optB88-vdW//rev-vdW-DF2 run on the reaction CCHCHCC* → CHCHCC* + C* on Al/Co-terminated CoAl(110) (remark: not checked against measurements) finished: ΔrE for separately adsorbed species = 0.72 eV
rev-vdW-DF2 run on the reaction cyclo[CCH2CH2CHCHCHCH2CH]* → cyclo[CCCH2CH2CHCHCHCH2]* + H* on Rh(211) (remark: not checked against measurements) finished: ΔrE for separately adsorbed species = -0.58 eV
rev-vdW-DF2 run on N(CH3)2* + N2H4* → HN(CH3)2* + NH2NH* on Mo(110) (remark: not checked against measurements) finished: ΔrE for separately adsorbed species = -0.50 eV
RPBE//rev-vdW-DF2 run on the reaction Ru(CH2C(CH)CH2)(CO)3* → Ru(CO)3* + CH2C(CH)CH2* on Ru(0001) (remark: this method puts whole depositions too far uphill; a ligand is bound by another atom than usual) finished: ΔrE for separately adsorbed species = -0.11 eV
PBE0-D3(BJ) on r2SCAN+rVV10 geometries run on amorphous SiO2 of low density, reaction Si-O + HF → Si-F + H-O of one molecule with one Si-O bond, at one 1.62 Å bond picked as typical, with the attacked Si bonded to 4 O, and the leaving O to 2 Si at an angle of 125° to the bond (remark: the same calculation in r2SCAN+rVV10 missed its lab check on reaction energies; the glass is a bond-switching model; the attacked bond doesn't fully break) finished: reaction energy relative to the gas-phase molecule and the pristine glass (negative = exothermic) = 0.72 eV
HSE06-D3(BJ)//r2SCAN+rVV10 run on F-terminated m-HfO2(-111) (18.3 F nm⁻²), ligand transfer F* + BBr3 → Br* + BFBr2, which hands Br to a top Hf atom (originally bonded to 5 F and 3 O), 1.31 nm^2 surface supercell (remark: not checked against measurements; a surface atom is also pulled from its site; the starting site has a lower form; the surface is metastable, as it has a lower form) finished: energy of the adsorbed products relative to the separated reactants, before desorption = -0.49 eV
rev-vdW-DF2 run on reaction Si3H8* → SiH3SiHSiH3* + H* on Ru/Si-terminated CsCl-type RuSi(110) precovered with 1.2 dmbd per nm², 1.7 nm² cell, dmbd: 2,3-dimethylbutadiene (remark: not checked against measurements; an adsorbate has partly split; it may split as it lands; a bond is so stretched that an adsorbate may be little more than its pieces; an adsorbed state may be short-lived) finished: ΔrE for separately adsorbed species = 0.56 eV
rev-vdW-DF2 run on the reaction Mo(NH)(CO)3* → MoN(CO)3* + H* on Mo/N-terminated β-Mo2N(001) (remark: this method puts whole depositions too far uphill) finished: ΔrE for separately adsorbed species = 0.26 eV
rev-vdW-DF2 run on the reaction SiH3OC(CH3)(CHC(CH3)(O))* → acac* + SiH3* on Co(0001), acac: acetylacetonate (remark: not checked against measurements; a lower, chelated state may have been missed) finished: ΔrE for separately adsorbed species = -1.91 eV
r2SCAN+rVV10//rev-vdW-DF2 run on the reaction Ta((CH3)3CN)(N(CH3)2)(NH)* → Ta((CH3)3CN)(N(CH3)2)* + NH* on N-terminated ε-TaN(10-11) (remark: this method puts whole depositions too far uphill) finished: ΔrE for separately adsorbed species = 0.16 eV
optB88-vdW//r2SCAN+rVV10 run on amorphous Ta2O5 surface bearing 4.7 OH groups per nm², reaction O-H* + Ru(EtCp)2 → O-Ru(EtCp)* + EtCpH (Ru(EtCp)2 = bis(ethylcyclopentadienyl)ruthenium) at a full inhibitor layer of ethanol (bound by EtOH + OH* → C2H5O* + H2O; 4.7 per nm²), less one molecule per cell,, simulation cell cross-section 1.27 nm² (remark: not checked against measurements; one patch of a glass that a learned potential made; the slab has a lower form) finished: reaction energy to the adsorbed products, relative to the separated reactants = 0.24 eV, ΔE, separated reactants → separated products = 1.01 eV
r2SCAN+rVV10 run on amorphous MoO3 with 4.1 OH per nm² (a model of molybdenum's native oxide), reaction HfCpCl3 → Hf(C5H5)Cl2* + Cl* (HfCpCl3 = trichloro(cyclopentadienyl)hafnium), 1.46 nm² cell (remark: not checked against measurements; one patch of a glass that a learned potential made) finished: reaction energy to the adsorbed products, relative to the separated reactants = -1.01 eV